With r²SCAN, we obtain for KTaWO<sub>6</sub> [Ima2, no. 46] a r2SCAN-BTE κ<sub>l</sub> ∥ a at room temperature of 1.86 W/(m K), a κ<sub>lat</sub>,b (300 K, BTE, r2SCAN) of 1.77 W/(m K), a lattice thermal conductivity along the c axis at room temperature (BTE, r2SCAN) of 1.55 W/(m K), a phonon mean free path at 50% cumulative lattice thermal conductivity at room temperature (BTE, r2SCAN) of 4.3 nm, an average LTC at room temperature excluding isotope scattering, from r2SCAN Boltzmann transport calculations of 1.73 W/(m K) and a four-phonon scattering rate of heat-carrying phonons normalized to their total rate at room temperature (Boltzmann equation, r2SCAN functional) of 14.0 %.
Calculations on AgCuCdSiSe<sub>4</sub> [I-4, no. 82] (temperature: 600, bands: hse06, carriers: electrons, doping: 19) with r²SCAN's bands fitted to HSE06's (with spin-orbit coupling) yield an E<sub>g</sub> used (HSE06+SOC) of 1.65 eV.
With Boltzmann equation in r²SCAN, with Li's mass set to 23, we obtain for chalcopyrite lithium indium telluride (temperature: 300, mass of: Li, mass: 23.0) a directionally averaged κ<sub>L</sub> at room temperature from the r2SCAN phonon BTE with one element's mass altered of 4.60 W/(m K), a largest principal value of the r2SCAN BTE lattice thermal conductivity tensor at room temperature with the mass of one element artificially altered of 5.72 W/(m K), a lowest directional κ<sub>L</sub> at room temperature (r2SCAN, phonon BTE, mass of one element altered) of 4.03 W/(m K), a κ<sub>L</sub>,max/κ<sub>L</sub>,min at room temperature (r²SCAN, BTE, mass of one element modified) of 1.42, an isotopically pure average lattice thermal conductivity at room temperature (r2SCAN, BTE, one element's mass changed) of 4.67 W/(m K) and a mean relative phonon linewidth at room temperature (BTE, r2SCAN, one element's mass changed) of 1.24 %.
With HSE, we obtain for zinc-blende magnesium selenide (wavelength: 193) a n(193 nm, HSE06) of 2.74 and an optical birefringence at a wavelength of 193 nm based on the HSE06 electronic structure of 0.000.
Calculations on a (102)-oriented surface of BaAg<sub>2</sub>Sn<sub>2</sub> [I4/mmm, no. 139] with r²SCAN yield a surface energy of 0.7 J/m2.
Calculations on Ru5Ir4 [I4/mmm] with r²SCAN yield a ρ of 17.01 g cm⁻³, an energy above the lowest-energy combination of other phases of 43 meV atom⁻¹, a cohesive energy of 6.67 eV per atom and an electronic density of states at the Fermi level N(E<sub>F</sub>) of 0.87 per eV per atom.
Calculations on Ho<sub>5</sub>TeS<sub>4</sub> [R-3m, no. 166] with r²SCAN+rVV10, from the optical spectrum yield a free-carrier plasma energy of 4.21 eV.
Calculations on MgZnTeS [R3m, no. 160] with a fit to the RPA's screening (on r²SCAN's bands) yield a screening wave vector of 1.17 Å⁻¹.
With r²SCAN, we obtain for SrPd2Al [Pmmn] a ρ of 6.16 g cm⁻³, an energy above the lowest-energy combination of other phases of 9 meV atom⁻¹, a cohesive energy of 4.18 eV per atom and an electronic density of states at the Fermi level N(E<sub>F</sub>) of 0.32 per eV per atom.
Calculations on AgGaGeSe<sub>4</sub> [I-4, no. 82] with G0W0 from r²SCAN (with r²SCAN's spin-orbit coupling added) yield a calculated lowest direct energy gap at the G0W0 level including spin–orbit interaction of 2.30 eV and a calculated E<sub>g</sub>,dir − E<sub>g</sub> (G0W0+SOC) of 0.00 eV.
Calculations on Al<sub>2</sub>SiTe [I-42d, no. 122] (temperature: 600, carriers: electrons, doping: 19) with r²SCAN yield an AMSET n-type PF_best/PF_worst at 600 K and the optimal doping for the best axis of 2.2, a peak n-type ZT at 600 K with an assumed lattice thermal conductivity of 0.97, a conduction-band deformation potential of 2.3 eV and a high-frequency dielectric constant used as input to AMSET of 9.7.
Calculations on Zn<sub>2</sub>CoV<sub>2</sub>O<sub>8</sub> [Cmce, no. 64] with r²SCAN+U yield an E<sub>f</sub> of -2.0 eV per atom.
Calculations on Hf<sub>3</sub>ZnN [Cmcm, no. 63] with r²SCAN+rVV10 yield an average volume per atom of 16 Å3/atom.
Calculations on CdAsP [I212121] with r²SCAN yield a r2SCAN-BTE κ<sub>l</sub> ∥ a at room temperature of 5.56 W/(m K), a κ<sub>lat</sub>,b (300 K, BTE, r2SCAN) of 3.29 W/(m K), a lattice thermal conductivity along the c axis at room temperature (BTE, r2SCAN) of 3.84 W/(m K), a phonon mean free path at 50% cumulative lattice thermal conductivity at room temperature (BTE, r2SCAN) of 70.8 nm, an average LTC at room temperature excluding isotope scattering, from r2SCAN Boltzmann transport calculations of 4.27 W/(m K) and a four-phonon scattering rate of heat-carrying phonons normalized to their total rate at room temperature (Boltzmann equation, r2SCAN functional) of 8.2 %.
With TASK, we obtain for MgGeN2 [I-42d] a calculated difference between the minimum direct gap and the fundamental gap with the TASK functional of 0.00 eV.
Calculations on Sc<sub>3</sub>Ni<sub>2</sub>Zn<sub>3</sub> [Cmcm, no. 63] with r²SCAN yield an E<sub>f</sub> of -0.4 eV per atom.
With HSE, we obtain for Mg2ZnTe2S [Cmc21] a magnetization M of 0.0 Bohr magnetons per atom.
With r²SCAN, we obtain for MgMnGe [P4/nmm, no. 129] a calculated VBM–CBM gap of 0.0 eV.
With r²SCAN+U, we obtain for Ag<sub>2</sub>CuFeO<sub>4</sub> [C2/m, no. 12] a largest atom-resolved magnetic moment of 3.78 μ_B, a magnetic polarization J of 0.07 T, an unsigned degree of spin polarisation at E<sub>F</sub> of 56 % and a magnetic energy difference ΔE = E<sub>other</sub> − E<sub>FM</sub> (lowest-energy other order) of -14 meV per magnetic atom.
With r²SCAN's bands fitted to HSE06's (with spin-orbit coupling), we obtain for CuAlTeS [Cc, no. 9] (temperature: 600, bands: hse06, doping: 19) a signed HSE06+SOC energy gap of the underlying bands (negative = overlap) of 2.45 eV.
Calculations on Ag<sub>2</sub>TiIn [Fm-3m, no. 225] with r²SCAN, with independent particles yield a k<sub>film</sub>(365 nm) of 2.96 and a n (film, λ = 365 nm) of 2.88.
With r²SCAN+rVV10, we obtain for a (100)-oriented surface of B1 scandium nitride a surface energy of 1.6 J/m2.
With Meep, on r²SCAN, we obtain for DyNi4As2 [P42/mnm] a contrast of the reticle's dense line/space pattern of 97.3 % and a mask's best-focus shift between two pitches of 5.5 nm.
Calculations on Ag<sub>2</sub>CdGeSe<sub>4</sub> [Pc, no. 7] with r²SCAN+rVV10 yield a lowest optical phonon frequency ω<sub>opt</sub>(Γ) of 19 cm-1, a max. Gamma-point phonon frequency (incl. LO/TO splitting) of 284 cm-1 and a max. principal static dielectric constant ε<sub>s</sub> of 10.8.